Calculated properties

Q: What does LDA give for a sheet of V2CrS6 (space group C2/m) (1 layer)?
A: The total magnetic moment per atom is 0.17 μB/atom.

Q: What does PBEsol give for the Zn3CrZr4 (110) surface (space group P4/mmm, no. 123) (9.3 Å slab)?
A: The total magnetic moment per atom is 0.13 μB/atom.

Q: What does r2SCAN give for a (10-10) surface slab of Cd2Sm (~9 Å thick, outermost Cd replaced by In)?
A: The total magnetic moment per atom is 2.16 μB/atom.

Task: estimate the r²SCAN+rVV10 result for the (11-20) surface of RbCrSe2 (space group R-3m) (7.6 Å film).
Answer: total magnetic moment per atom 0.75 μB/atom

Task: estimate the PBEsol result for Mn2La3N5 (space group Immm, no. 71) (remark: not the ground state).
Answer: total magnetic moment per atom 0.39 μB/atom

Q: What does HSE06 give for CoIr2Ti4 (space group R-3m, no. 166)?
A: The total magnetic moment per atom is 0.15 μB/atom.

Q: What does HISS give for the (10-10) surface of CoPt5 (space group P-62m) (12.3 Å film)?
A: The total magnetic moment per atom is 0.83 μB/atom.

Q: What does r2SCAN give for CoMo3Fe3 (space group I4mm, no. 107)?
A: The total magnetic moment per atom is 1.23 μB/atom.

Q: What does PBEsol give for the Sm2SbO2 (101) surface (space group I4/mmm, no. 139) (3.7 Å slab)?
A: The total magnetic moment per atom is 1.97 μB/atom.

Q: What does PBEsol give for a (100) film of LaNi2SnP (about 11 Å thick (on the ordered crystal's own axes), with Ce for the outermost La)?
A: The total magnetic moment per atom is 0.05 μB/atom.

Q: What does N12 give for PrMnGe (space group P4/nmm)?
A: The total magnetic moment per atom is 1.40 μB/atom.

Task: estimate the r²SCAN+rVV10 result for Co3Ru2 (space group Immm, no. 71).
Answer: total magnetic moment per atom 1.26 μB/atom